Simulation summary

According to r2SCAN, rhombohedral Gd2CaK7B15O30 (R32) has an electron mass (in the ab plane) of 0.67 m_e and an electron mass (along c) of 0.66 m_e.
According to r2SCAN+rVV10, hexagonal CsSb4O6Cl (P6/mmm) has a distance to the next valence band of 0.02 eV.